Calculated properties

| crystal | space group | functional | volume [Å³/atom] |
|---|---|---|---|
| CuNiRh2 | #8 | PET-OMat-S (machine-learned potential) | 12.8 |